crystal & space group & case & theory & remark & result \\
\hline
cubic IrMnHf2 & Fm-3m & cobalt at the iridium position (CoIr), substituted fraction x = 1/8 & DFT-PBEsol & - & lattice parameter a 6.347 Å; ⟨d⟩ from the doped site to its 8 NNs 2.711 Å; lattice volume change on a per-atom basis -0.743 % \\
tetragonal PdSc2Mg2 & I4/mmm & - & DFT-PBEsol & - & formation energy from the elements -0.37 eV/atom \\
La8CuSn2 & P-1 & (010) surface, 19.3 Å film & DFT (r2SCAN) & - & surface energy γ 0.91 J/m^2 \\
(010)-oriented monoclinic MoHfSb4 surface & Cm & t_film = 9.0 Å & r2SCAN+SOC & doubtful: it includes the strain energy of another functional's geometry & surface energy γ 1.23 J/m^2 \\
YMn6Sn6 & P6/mmm & Ti substituting for Mn, 1 in 18 & r2SCAN+rVV10 & doubtful & electronic DOS in a window of about ±0.4 eV centered on the Fermi energy 0.629 states/eV per atom; near-EF spin polarization -39.92 %; net magnetic moment of the simulation cell (spin only) 57.65 μB; highest spin moment of any atom 3.844 μB \\
Ti3Ni2 & P4/mmm & - & DFT (r2SCAN) & - & lattice parameter a 2.980 Å; length of lattice vector c 15.86 Å; volumetric mass density 6.153 g/cm³; avg. NN distance rNN 2.602 Å; min. internuclear distance 2.544 Å \\
(11-20)-oriented trigonal BeSrAsH surface & P3m1 & t_film = 7.9 Å & hybrid DFT (HSE06) & - & calculated E_gap 2.04 eV \\
wurtzite InN & P63mc & Cr substituting for In, 1 in 24 & HSE06+SOC & doubtful & net magnetic moment of the simulation cell (spin only) 2.999 μB \\
(11-20)-oriented trigonal BaSrZn2SiSn surface & P3m1 & t_film = 4.4 Å & hybrid DFT (HSE06) & doubtful: this k-mesh is coarse for a metal & electron affinity χ 2.37 eV \\
monoclinic Bi4Sb2Se4Te5 & Cm & freestanding sheet, 1L & r2SCAN+D3(BJ) & - & cleavage energy Ecl 0.30 J/m^2 \\
(110)-oriented monoclinic Cu2Sr3Ba surface & C2/m & t_film = 4.2 Å & DFT-PBEsol & - & work function φ 2.52 eV \\
Ba3Au2In7 & R-3m & - & rVV10 & doubtful: it includes the strain energy of another functional's geometry & formation energy from the elements -0.44 eV/atom \\
tetragonal SnGa3Ag12 & P4/mmm & lithium at the gallium position (LiGa) (site 2 of 2), substituted fraction x = 1/6 & DFT (r2SCAN) & doubtful: the k-mesh, or the interpolation on it, may be too coarse & electronic DOS in a window of about ±0.4 eV centered on the Fermi energy 0.322 states/eV per atom \\
Mg2NbIr & F-43m & neutral Ir vacancy, 64-atom cell & DFT (r2SCAN) & - & average outward displacement of the defect's nearest neighbors -0.048 Å; largest host-atom relaxation distance 0.148 Å \\
orthorhombic Sc5Sb4Se & Immm & neutral antisite selenium on the antimony sublattice (SeSb) (site 1 of 2), cell size N_atoms = 30 & OFR2 & - & electronic DOS in a window of about ±0.4 eV centered on the Fermi energy 0.367 states/eV per atom \\
hexagonal ZnCaOS & P6_3mc & - & r2SCAN+D3(BJ)-ATM & doubtful: it includes the strain energy of another functional's geometry & formation energy from the elements -2.15 eV/atom \\
cubic AlCr & Fd-3m & - & DFT (r2SCAN) & - & highest spin moment of any atom 2.965 μB \\
orthorhombic NdBr3 & Cmcm & freestanding sheet, 2-layer slab & HSE06+D3(BJ) & - & electron affinity χ 4.86 eV \\
(11-20)-oriented rhombohedral La2PTe surface & R3m & t_film = 12.7 Å & hybrid DFT (HSE06) & doubtful: it includes the strain energy of another functional's geometry & surface energy γ 0.94 J/m^2 \\
(11-20)-oriented rhombohedral In4HgP4S surface & R3m & t_film = 8.3 Å & DFT-PBEsol & - & electron affinity χ 4.12 eV \\
NdTeCl & - & (001) slab, thickness: approx. 8 Å & PBEsol+SOC & - & electron affinity χ 5.44 eV \\
tetragonal InAlGa2Cu4Pd4Zr4 & I-42m & - & DFT-PBEsol & - & electronic DOS in a window of about ±0.4 eV centered on the Fermi energy 0.412 states/eV per atom; mixing energy relative to Zr2Pd2Cu2GaAl and Zr2Pd2Cu2GaIn in the P-4m2 structure -7.109 meV/atom \\
monoclinic SnHgCu2S2Se2 & C2 & - & DFT (r2SCAN) & - & lattice parameter a 12.55 Å; unit-cell parameter b 5.720 Å; length of lattice vector c 5.732 Å \\
tetragonal Pt14CoMo & P4/mmm & neutral vacancy on the platinum sublattice (VPt) (site 3 of 5), cell size N_atoms = 32 & optPBE-vdW & doubtful & net magnetic moment of the simulation cell (spin only) 6.177 μB \\
triclinic TaHf4VC6 & P1 & neutral vacancy on the hafnium sublattice (v_Hf) (site 2 of 4), cell size N_atoms = 36 & r2SCAN+rVV10 & - & electronic DOS in a window of about ±0.4 eV centered on the Fermi energy 0.238 states/eV per atom \\
inverse spinel Fe2NiO4 & Imma & gold at the nickel position (AuNi), substituted fraction x = 1/4 & BEEF-vdW & doubtful: the moment doesn't fit the electron count, so bands are partly filled on this k-mesh & net magnetic moment of the simulation cell (spin only) 30.49 μB; highest spin moment of any atom 3.779 μB \\
(10-10)-oriented rhombohedral ScYN2 surface & R-3m & t_film = 6.7 Å & DFT (r2SCAN) & - & surface energy γ 2.98 J/m^2 \\
beta-TeO3 & - & iridium at the tellurium position (IrTe), substituted fraction x = 1/8 & DFT (r2SCAN) & - & energy of substitution 2.41 eV \\
(100)-oriented orthorhombic ZnP2 surface & Pna2_1 & t_film = 18.4 Å & PBEsol+D3(BJ) & - & surface energy γ 0.94 J/m^2 \\
orthorhombic WNb5 & Cmmm & neutral antisite tungsten on the niobium sublattice (WNb) (next to 8 Nb), cell size N_atoms = 24 & DFT (r2SCAN) & - & electronic DOS in a window of about ±0.4 eV centered on the Fermi energy 1.127 states/eV per atom \\
trigonal TlCaSbCl6 & P312 & - & DFT-PBEsol & - & min. optical phonon freq. at Γ (imag. as negative) 27.54 cm-1; orientationally averaged electronic relative permittivity εr,∞ 3.625; directionally averaged long-wavelength refractive index 1.904; birefringence (ne − no) -0.050 \\
tetragonal Ga2AuIrLa & P4/nmm & - & v2-sregTM & - & electronic DOS in a window of about ±0.2 eV centered on the Fermi energy 0.710 states/eV per atom \\